First-principles data

PBE run on monoclinic Mn2CdMgO4 (#6) finished: volume = 14 Å³/atom
HSE06 run on rhombohedral Cr4MgS8 (#160) finished: magnetic moment = 0.8 μB/atom